{"formula": "adsorbed Co6 cluster on the basal plane of monolayer 1T-HfS2", "case": "most favorable adsorption geometry found, cluster unreacted with the surface", "xc": "rev-vdW-DF2", "remark": "the same calculation in r2SCAN+rVV10 missed its lab check; a larger cell may hold a lower, longer shape; rests on an intact structure that is metastable against reacting with the surface; the program warned about an electronic state; the flat form isn't level", "E_(N−1) + E1 − EN (adsorbed clusters and isolated adatom) [eV]": -0.65}
{"formula": "reactant adduct in the vapor-phase protolysis step MoO2F2 + HCOOH → MoO2(HCOO)F + HF", "case": "spin-zero state", "xc": "PBE0-D3(BJ)//ωB97X-D3(BJ)", "remark": "not checked against measurements", "enthalpy minus the summed enthalpies of the isolated reactants, all at 298 K [kJ mol⁻¹]": -60.0}
{"formula": "Mo(NH)F2* on the Mo/N-terminated β-Mo2N(001) surface", "xc": "optB88-vdW//rev-vdW-DF2", "remark": "the same calculation in rev-vdW-DF2 missed its lab check", "formation energy relative to Mo(s), HF(g), NH3(g) and H2(g) [eV]": -3.07}
{"formula": "hydrogenated amorphous carbon with 36 atomic percent hydrogen (simulated as C96H54)", "case": "one HF molecule, most stable location in one simulation box, center-to-nearest-atom distance in undisturbed glass: 2.75 Å, shortest contact: H···C 2.04 Å", "xc": "r²SCAN+rVV10", "remark": "not checked against measurements; the glass is a bond-switching model", "E(host + dissolved gas) − E(host) − E(free gas) [eV]": -0.60, "zero-point energy correction to the solution energy [eV]": 0.05}
{"formula": "the reaction BN* → B* + N* on Si-terminated NiSi2(111)", "xc": "r²SCAN+rVV10//rev-vdW-DF2", "remark": "not checked against measurements", "energy of reaction with all species adsorbed separately [eV]": 2.49}
{"formula": "reaction cyclo[C(CH3)(O)CHCHCHCHCH]* → PhMe* + O* on Mo(110)", "xc": "RPBE//rev-vdW-DF2", "remark": "not checked against measurements", "energy of reaction with all species adsorbed separately [eV]": -1.81}
{"formula": "SiO2 (amorphous) on Ga2O3(010) (β phase)", "case": "Ga atom (bonded to 6 O at 1.82 to 2.18 Å; 2.2 Å into the β-Ga2O3 from the interface) in a stack", "xc": "HSE06 ΔSCF", "remark": "atoms' shifts narrowly missed their lab check; one small model of the interface", "shift in the gallium 2p binding energy from its average in the interior of the beta-Ga2O3 [eV]": 0.11}
{"formula": "a-In-Zn-O (cation ratio In:Zn = 1:1)", "case": "O atom (bonded to 4 Zn; 2.92 Å from the defect) at interstitial H (charge +1; as a hydroxyl; nearest metals Zn at 2.5 Å, In at 2.6 Å, In at 2.6 Å, Zn at 2.6 Å and Zn at 2.9 Å)", "xc": "LAK on r²SCAN geometries", "remark": "such values missed their lab check; a learned potential made the glass; includes a lasting rearrangement of the glass", "C_Q (e²qQ/h) of ¹⁷O [MHz]": -1.26}
{"formula": "cobalt disilicide", "sg": "Fm-3m, cubic", "case": "platinum atom occupying a silicon lattice site", "xc": "RPBE on r²SCAN geometries", "remark": "not checked against measurements", "E_sol(Pt), μ_Pt = E_bulk(Pt), μ_Si = E_bulk(Si) [eV]": 0.85}
{"formula": "cleavage of iodine from surface-bound SiCl2I, with SiCl2 and I both staying adsorbed, on C54-TiSi2(111) terminated by silicon", "xc": "RPBE//rev-vdW-DF2", "remark": "not checked against measurements", "energy of reaction with all species adsorbed separately [eV]": -0.15}
{"formula": "(Zn, Zr)-codoped AlN in the rocksalt structure (25% and 25% of cation sites, respectively)", "case": "cell and ions relaxed to zero stress, single Al24Zn12Zr12N48 SQS cell", "xc": "HSE06 on r²SCAN+rVV10 geometries", "remark": "the same calculation in r2SCAN+rVV10 missed its lab check", "total energy difference with respect to the wurtzite phase [meV per formula unit]": 219.7}
{"formula": "Ru(0001) with a quarter monolayer of atomic oxygen adsorbed at hcp hollows in a (2×2) arrangement", "case": "surface Ru atom (bonded to 9 Ru, and to I of the adsorbate; 1.2 Å below the adsorbate-free surface's top heavy atom) beside intact adsorbed EtI, adsorbed at a surface density of 0.99 × 10¹⁴ per cm²", "xc": "r²SCAN on r²SCAN+rVV10 geometries", "ground-state q_Bader(Ru) [e]": -0.01, "Bader charge of Ru with the core hole (hole charge included) [e]": -0.30}
{"formula": "the gas-phase reaction CoCp(CO) + HOSiH2OSiH2OH → CoH(OSiH2OSiH2OH)Cp(CO)", "case": "second reactant: a molecular model of a pair of neighbouring silanols; surface modeled: silica", "xc": "transition-state theory with Eckart tunneling on ωB97M-V//ωB97X-D3(BJ)", "remark": "not checked against measurements; a proton relay through the neighboring OH wasn't searched, and can be far lower; needs a change of spin, so may be far slower", "log10 k (k in cm³ molecule⁻¹ s⁻¹, 100 °C, singlet path, high-pressure limit)": -28.6, "log10 k (k in cm³ molecule⁻¹ s⁻¹, 200 °C, singlet path, high-pressure limit)": -26.3, "log10 k (k in cm³ molecule⁻¹ s⁻¹, 300 °C, singlet path, high-pressure limit)": -24.7, "log10 k (k in cm³ molecule⁻¹ s⁻¹, 400 °C, singlet path, high-pressure limit)": -23.6}
{"formula": "amorphous In-Ga-Zn oxide (In:Ga:Zn = 1:1:2)", "case": "Ga atom (bonded to 4 O; 2.90 Å from the defect) at interstitial H (charge +1; as a hydroxyl; nearest metals Ga at 2.4 Å, Zn at 2.5 Å, Zn at 2.6 Å, Zn at 2.8 Å and Ga at 2.9 Å)", "xc": "r²SCAN", "remark": "such values missed their lab check; a learned potential made the glass", "⁷¹Ga C_Q [MHz]": 16.6, "EFG asymmetry parameter η": 0.26}
{"formula": "glassy In2O3", "case": "O atom (bonded to 3 In at 2.14 to 2.18 Å), no defects, quench #1", "xc": "HSE06 on r²SCAN geometries", "remark": "such values missed their lab check; a learned potential made the glass", "C_Q (e²qQ/h) of ¹⁷O [MHz]": 4.92}
{"formula": "oxidative attack by aqueous H2O2 on the Ge–H bond of the Ge model cluster GeH(GeH3)2-H", "case": "oxidation by a one-step mechanism, 1 mol dm⁻³ etchant, 3 explicit water molecules added", "xc": "ωB97M-V/SMD//B3LYP-D4", "remark": "this method missed its lab check; probably too high, as this functional overestimates saddles with a long O-O bond", "electronic energy of the transition state relative to the separated reactants (Ge-O forms, H-O forms, Ge-H breaks, O-O breaks and 4 H transfers) [kJ/mol]": 116.4}
{"formula": "a-InGaZnO4 cooled at a rate of 270 × 10¹² K/s", "case": "O atom (bonded to 1 In and 3 Zn at 1.97 to 2.11 Å), no defects, quench #6", "xc": "r²SCAN with semicore states", "remark": "such values missed their lab check; a learned potential made the glass", "C_Q (e²qQ/h) of ¹⁷O [MHz]": 1.57}
{"formula": "NiAl (CsCl prototype), Σ3 (112)[1-10] symmetric tilt grain boundary, Ru on Al site", "case": "one segregated atom for every 0.80 nm² of boundary", "xc": "RPBE", "remark": "not checked against measurements; a lower, rearranged form isn't counted", "ΔE_seg for the lowest-energy segregation site, bulk NiAl substitutional reference (negative = attractive) [eV]": -0.48}
{"formula": "a-InGaZnO (In:Ga:Zn = 1:1:4)", "case": "O atom (bonded to 3 Zn; 3.14 Å from the defect) at an O vacancy holding two H (charge 0; as two H on metals; the missing O was bonded to 4 Zn; nearest metals Zn at 1.9 Å, Zn at 2.0 Å, Zn at 2.1 Å, Zn at 2.1 Å and Zn at 3.7 Å)", "xc": "HSE06 on r²SCAN geometries", "remark": "such values missed their lab check; a learned potential made the glass; includes a lasting rearrangement of the glass", "C_Q (e²qQ/h) of ¹⁷O [MHz]": 4.65}
{"formula": "Cu2O(100) with 5.6 bridging OH per nm² (a model of copper's native oxide), carrying the product of O-H* + MoCl5 → O-MoCl4* + HCl", "case": "H2 adsorbed, surface cell area 1.43 nm²", "xc": "r²SCAN+rVV10", "μ_cell(after adsorption) − μ_cell(before adsorption), positive for the positive end outward [e Å]": 0.23, "adsorption-energy ZPE correction [eV]": 0.11, "harmonic adsorption entropy at 250 °C and 1 bar [J/(mol K)]": -98}
{"formula": "a-InGaZnO (In:Ga:Zn = 10:1:1)", "case": "O atom (bonded to 2 In and 1 Ga; 3.00 Å from the defect) at interstitial H (charge -1; as H on metal; nearest metals In at 1.9 Å, In at 2.3 Å, In at 2.9 Å, Ga at 3.1 Å and Ga at 3.4 Å)", "xc": "r²SCAN", "remark": "such values missed their lab check; a learned potential made the glass; usually not the lowest form at this charge", "C_Q (e²qQ/h) of ¹⁷O [MHz]": 5.32, "EFG asymmetry parameter η": 0.60}
{"formula": "F⁺ fragment ion production via e⁻ + CF3CF2CHF2 → CF3CF2CHF + F⁺ + 2e⁻ in the gas phase", "case": "parent molecule: 1,1,1,2,2,3,3-heptafluoropropane", "xc": "B2GP-PLYP-D3(BJ)//ωB97X-D3(BJ)", "remark": "this method's mean absolute error is over its lab check's limit", "thermochemical reaction threshold ΔE(0 K) [eV]": 22.25}
{"formula": "amorphous In-Ga-Zn oxide (In:Ga:Zn = 4:2:3)", "case": "O atom (bonded to 1 In and 2 Ga; 3.44 Å from the defect) at interstitial H (charge -1; as H on metal; nearest metals In at 1.9 Å, In at 1.9 Å, Zn at 3.5 Å, Zn at 3.5 Å and In at 3.6 Å)", "xc": "LAK on r²SCAN geometries", "remark": "such values missed their lab check; a learned potential made the glass; usually not the lowest form at this charge; includes a lasting rearrangement of the glass", "C_Q (e²qQ/h) of ¹⁷O [MHz]": 4.56}
{"formula": "low-cristobalite SiO2 (101) facet terminated by single silanols at 4.9/nm²", "case": "N atom (in CH5AlN; bonded to 2 H and Al; accepting an H bond from O) of the adsorbed product of the step O-AlMe2* + NH3 → O-AlMe(NH2)* + CH4 (earlier: AlMe3 monomer binds at O-H and loses Me as CH4), adsorbed at a surface density of 0.61 × 10¹⁴ per cm²", "xc": "r²SCAN ΔSCF on r²SCAN+rVV10 geometries", "remark": "its lab check passed, but had no case like this; the product may have lower forms", "N 1s core-level binding energy (CLBE, from the surface's pre-adsorption vacuum level, aligned to one measured peak) [eV]": 403.96}
{"formula": "β-Si3N4(10-10) with 0.8 HCl/nm² adsorbed on the bare surface", "case": "reaction HCl(g) → HCl(surface, split or whole), 1.32 nm² supercell", "xc": "RPBE//r²SCAN+rVV10", "remark": "not checked against measurements; a rebuilt layer, which a real surface needn't reach", "average reaction energy from zero to this coverage [eV]": -3.63}
{"formula": "two H trapped at one O vacancy in amorphous In–Ga–O with an In:Ga cation ratio of 1:5", "case": "mean across sites", "xc": "r²SCAN + transition-state theory", "remark": "a learned potential made the glass; not checked against measurements", "log10 rate constant (s⁻¹) at 100 °C for M–H → M′–H transfer over the lowest barrier, q = 0": 0.1, "log10 rate constant (s⁻¹) at 250 °C for M–H → M′–H transfer over the lowest barrier, q = 0": 3.8, "log10 rate constant (s⁻¹) at 400 °C for M–H → M′–H transfer over the lowest barrier, q = 0": 5.9}
{"formula": "(Mg, Ta)-codoped t-ZrO2 (P42/nmc) with dopants on 3.12% and 6.25% of cation sites, respectively", "case": "cell and ions relaxed to zero stress, single Zr29Ta2MgO64 SQS cell", "xc": "LDA", "remark": "the same calculation in r2SCAN+rVV10 missed its lab check; functionals disagree widely", "mean static dielectric constant at fixed strain": 48.2, "minimum principal value of the static relative permittivity tensor at fixed strain": 21.5, "intermediate principal component of the static permittivity tensor (clamped)": 55.8, "largest principal static dielectric constant at fixed strain": 67.4}
{"formula": "wet-chemical Ge-H bond oxidation by aqueous H2O2 in a GeH2(SiH3)-H cluster representing SiGe", "case": "oxidation by a one-step mechanism, 1 mol dm⁻³ etchant, 3 explicit water molecules added", "xc": "ωB97M-V/SMD//B3LYP-D4", "remark": "this method missed its lab check; B3LYP-D4 and ωB97M-V disagree, so the saddle may be misplaced; probably too high, as this functional overestimates saddles with a long O-O bond; ωB97M-V's barriers for Ge and SiGe are far above those from measured etch rates", "largest free energy barrier at 25 °C measured from the reactants or any preceding minimum [kJ mol⁻¹]": 168.8, "log10(k_Eyring/s⁻¹) per bond at 25 °C with 1 mol/L etchant": -16.8, "log10 k_Eyring (second order, per bond, k in L mol⁻¹ s⁻¹, dilute limit, 25 °C)": -16.8}
{"formula": "reaction Ti(CH3)2Cp2(g) + 17/2 [AlH(CH3)2]2(g) → Al3Ti(s) + 2 AlCp(g) + 12 Al(CH3)3(g) + 17/2 H2(g)", "xc": "ωB97M(2) with measured sublimation enthalpies and rev-vdW-DF2's formation energy of the solid", "remark": "the same calculation in ωB97M-V missed its lab check", "reaction enthalpy at 298 K [eV]": 6.80}
{"formula": "diamond-cubic Ge", "sg": "Fd-3m", "case": "vacancy of Ge next to interstitial F, at the measured lattice, charge -2, spin 1/2, about C1 symmetry", "xc": "DD-PBE0 on HSE06 geometries", "remark": "probably depends on the cell's size; sensitive to the k-mesh", "spin population summed over all F atoms [electrons]": 0.02, "spin population summed over all Ge atoms [electrons]": 0.98}
{"formula": "AlH3(NMe3) adsorbed on bare RuAl(110)", "case": "molecular adsorption, coverage 1.00 nm⁻²", "xc": "r²SCAN+rVV10", "remark": "partly dissociated, with a bond stretched by over 18%", "shortest Al-Ru bond length between adsorbate and surface [Å]": 2.52, "shortest H-Ru bond length between adsorbate and surface [Å]": 1.66, "largest change in Al-H bond length on adsorption [Å]": 0.333, "largest change in Al-N bond length on adsorption [Å]": 0.047}
{"formula": "SiMe2(NMe2)2 adsorbed on bare anatase TiO2(101)", "case": "molecular adsorption, coverage 0.86 nm⁻²", "xc": "r²SCAN+rVV10", "shortest N-Ti bond length between adsorbate and surface [Å]": 2.42, "largest change in Si-N bond length on adsorption [Å]": 0.095, "largest change in C-N bond length on adsorption [Å]": 0.045, "largest change in Si-C bond length on adsorption [Å]": -0.016}